At the rev-vdW-DF2 level, Ag substituting for Te (6-fold site) in Te4O9 [R-3] (1 in 8) shows an energy of substitution of 6.4 eV.